First-principles data

formation of 2 NH2* from N2H4* on Ru(0001) at a precoverage of 9.8 CO nm⁻², slab area 1.02 × 10⁻¹⁴ cm² per cell by optB88-vdW//rev-vdW-DF2 (remark: not checked against measurements) → reaction energy (each species adsorbed separately) -1.10 eV
amorphous Zn2SiO4, reaction Si-O + NH3 → Si-NH2 + H-O of one molecule with one Si-O bond, at one 1.63 Å bond picked as typical, with the attacked Si bonded to 4 O, and the leaving O to 1 Si and 2 Zn at angles of 124° and 129° to the bond by rev-vdW-DF2 on r2SCAN+rVV10 geometries (remark: the same calculation in r2SCAN+rVV10 missed its lab check on reaction energies; a learned potential made the glass; other bonds change too; the search is unsure in glasses with a metal; the attacked bond doesn't fully break; counted from a lower form of the glass) → reaction energy (from the free gas and the empty glass, negative if favourable) 1.30 eV
In2O3 glass, reaction In-O + HBr → In-Br + H-O of one molecule with one In-O bond, for one 2.06 Å In–O bond chosen for its low-energy transition state, attacked In coordinated by 5 O, leaving O by 3 In, In–O–In angles 119° and 122° to that bond by rev-vdW-DF2 on r2SCAN+rVV10 geometries (remark: the same calculation in r2SCAN+rVV10 missed its lab check on reaction energies; a learned potential made the glass; other bonds change too; the search is unsure in glasses with a metal; the molecule falls apart with no barrier; the attacked bond doesn't fully break; includes a lasting rearrangement of the glass) → reaction energy (from the free gas and the empty glass, negative if favourable) 0.60 eV
splitting of chemisorbed CNH into adsorbed CN and a hydrogen adatom on Al-terminated NiAl(100) by RPBE//rev-vdW-DF2 (remark: not checked against measurements) → reaction energy (each species adsorbed separately) 0.13 eV
the reaction Mo(cyclo[C(CH2)CHCHCHCHCH])(PhMe)* → Mo(PhMe)* + cyclo[C(CH2)CHCHCHCHCH]* on Mo(110) precovered with 9.1 O per nm², 1.75 nm² cell by optB88-vdW//rev-vdW-DF2 (remark: this method puts whole depositions too far uphill) → reaction energy (each species adsorbed separately) -0.87 eV
reaction W((CH3)3CN)2(N(CH3)2)2* → W(CH3C(CH2)(CH3)N)((CH3)3CN)(N(CH3)2)2* + H* on Si-terminated tetragonal WSi2(112) by optB88-vdW//rev-vdW-DF2 (remark: this method puts whole depositions too far uphill) → reaction energy (each species adsorbed separately) -0.57 eV
HCOOH* → COOH* + H* on Ir(211) already carrying 9.1 × 10¹⁴ CO/cm², slab area 1.09 × 10⁻¹⁴ cm² per cell by RPBE//rev-vdW-DF2 (remark: not checked against measurements) → reaction energy (each species adsorbed separately) -0.15 eV
the reaction Cu(hfac)(cod)* + H* → Cu(cod)* + Hhfac* on Al/Cu-terminated θ-CuAl2(101), Hhfac: hexafluoroacetylacetone (enol), cod: 1,5-cyclooctadiene, hfac: hexafluoroacetylacetonate by rev-vdW-DF2 (remark: this method puts whole depositions too far uphill) → reaction energy (each species adsorbed separately) 0.09 eV
the reaction H2* + Cl* → HCl* + H* on Si-terminated CoSi2(111) precovered with 9.9 Cl per nm², 1.12 nm² cell by optB88-vdW//rev-vdW-DF2 (remark: not checked against measurements; the surface itself rearranges; the layer rearranges into a lower form than its reference; the layer has a lower arrangement that the search missed; may include a further rebuilding of the surface) → reaction energy (each species adsorbed separately) -0.10 eV
Si(100)-(2×1), with one OH and one H on each dimer, and every OH on the same side of the row, reaction O-H* + O-Ti(NMe2)3* → (O)2Ti(NMe2)2* + HNMe2 (later ligand exchange; following O-H* + Ti(NMe2)4 → O-Ti(NMe2)3* + HNMe2; the grafted Ti is bonded to one O of the surface), 1.18 nm² cell by RPBE//r2SCAN+rVV10 (remark: not checked against measurements; may be largely strain) → reaction energy (to the separated products) -0.65 eV, reaction energy (to the adsorbed products, before desorption) -0.18 eV, desorption energy of the gaseous product -0.47 eV
reaction Ni(acac)* + H* → Ni* + Hacac* on Al-terminated Ni2Al3(10-11), Hacac: acetylacetone (enol), acac: acetylacetonate by RPBE//rev-vdW-DF2 (remark: this method puts whole depositions too far uphill) → reaction energy (each species adsorbed separately) 0.72 eV
fragmentation Ta(CH3)3(NH2)Cl2(a) → Ta(CH3)2(NH2)Cl2(a) + CH3(a) on (10-11)-oriented ε-TaN with nitrogen termination by RPBE//rev-vdW-DF2 (remark: this method puts whole depositions too far uphill; a bond is so stretched that an adsorbate may be little more than its pieces; a pose with a barely broken bond is lower) → reaction energy (each species adsorbed separately) -1.96 eV
hydroxylated rutile SnO2(110) at terminal and bridging OH coverages of 4.7 and 4.7 per nm², reaction O-H* + Ti(NMe2)4 → O-Ti(NMe2)3* + HNMe2 (first ligand exchange), slab model with a 1.29 nm² lateral cell by rev-vdW-DF2//r2SCAN+rVV10 (remark: not checked against measurements; sensitive to the slab's thickness) → reaction energy (from the separated reactants to the separated products) -0.80 eV, reaction energy (from the separated reactants to the adsorbed products, before desorption) -1.43 eV, desorption energy of the gaseous product 0.62 eV
Si2H6* dissociation into SiH3SiH2* and H* on the Si-terminated (112) surface of tetragonal MoSi2 with 6.5 preadsorbed Br atoms per nm², slab area 1.24 × 10⁻¹⁴ cm² per cell by r2SCAN+rVV10//rev-vdW-DF2 (remark: not checked against measurements; the surface itself rearranges; the layer rearranges into a higher form than its reference, and a lower one may exist; the layer has a lower arrangement that the search missed) → reaction energy (each species adsorbed separately) -0.14 eV
SiIN(C(CH3)(NCH(CH3)2))(CH(CH3)2)* → iPr-amd* + SiI* on Ni/Si-terminated NiSi(010) (axes b < a < c), iPr-amd: N,N'-diisopropylacetamidinate by rev-vdW-DF2 (remark: not checked against measurements) → reaction energy (each species adsorbed separately) -0.73 eV
reaction HfCpCl3* + Si* → HfCpCl2* + SiCl* on Si-terminated HfSi(210) (axes b < c < a) by r2SCAN+rVV10//rev-vdW-DF2 (remark: this method puts whole depositions too far uphill) → reaction energy (each species adsorbed separately) 0.22 eV
reaction Si3H8* → SiH3SiH2* + SiH3* on Si-terminated Mo3Si(110) precovered with 3.7 N(CH3)2 per nm², slab area 1.35 × 10⁻¹⁴ cm² per cell by r2SCAN+rVV10//rev-vdW-DF2 (remark: not checked against measurements; the layer rearranges into a higher form than its reference, and a lower one may exist; an adsorbate has partly split; the search may have missed a lower arrangement of the layer) → reaction energy (each species adsorbed separately) -0.90 eV
reaction Rh(EtCp)(cod)* → Rh(cod)* + (EtCp)* on Rh(100), cod: 1,5-cyclooctadiene by rev-vdW-DF2 (remark: this method puts whole depositions too far uphill; an adsorbed state has a lower form, perhaps behind a barrier) → reaction energy (each species adsorbed separately) -2.59 eV
(100) germanium with a 2×1 dimer reconstruction and every dimer atom singly H-terminated, etch step H(g) → H (on the site's neighbour Ge), with the surface's Ge-Ge parted (the first reaction of H• near the Ge-Ge back bond of (*Ge)2GeH2; once the site has reacted with 1 H2), simulation box with 1.28 nm² in-plane area by r2SCAN+rVV10 (remark: not checked against measurements) → reaction energy (from the separated reactants to the product) -0.89 eV
the reaction Mo(N(CH3)2)3(NH3)* → Mo(N(CH3)2)3(NH2)* + H* on Mo/N-terminated β-Mo2N(001) by rev-vdW-DF2 (remark: this method puts whole depositions too far uphill) → reaction energy (each species adsorbed separately) -0.99 eV
splitting of chemisorbed CH3CHC into adsorbed CH2CHC and a hydrogen adatom on Si-terminated Mo5Si3(110) by r2SCAN+rVV10//rev-vdW-DF2 (remark: not checked against measurements) → reaction energy (each species adsorbed separately) -0.06 eV
GeS2 glass, reaction S-S + HCl → S-Cl + H-S of one molecule with one S-S bond, chosen typical bond 2.06 Å, attacked S 1×S + 1×Ge, leaving S 1×S + 1×Ge at 100° to the bond by r2SCAN on r2SCAN+rVV10 geometries (remark: the same calculation in r2SCAN+rVV10 missed its lab check on reaction energies; a learned potential made the glass; the molecule splits at another bond first) → reaction energy (from the free gas and the empty glass, negative if favourable) 1.06 eV
7 at.% F-doped silica glass (SiOF) modeled as Si36F8O68, reaction Si-O + H2S → Si-SH + H-O of one molecule with one Si-O bond, at a typical Si–O–Si linkage of 142°, breaking bond 1.62 Å, target Si bonded to 4 O, leaving O to 2 Si by rev-vdW-DF2 on r2SCAN+rVV10 geometries (remark: the same calculation in r2SCAN+rVV10 missed its lab check on reaction energies; the glass is a bond-switching model) → reaction energy (from the free gas and the empty glass, negative if favourable) 1.35 eV
OH-terminated α-Al2O3(0001) with a bridging-OH coverage of 15.3 per nm², reaction O-H* + Ir(acac)3 → O-Ir(acac)2* + Hacac (first ligand exchange), slab model with a 1.37 nm² lateral cell by ωB97M-V//r2SCAN+rVV10 (remark: not checked against measurements; a structure isn't fully relaxed) → reaction energy (from the separated reactants to the separated products, at the best site found) 0.19 eV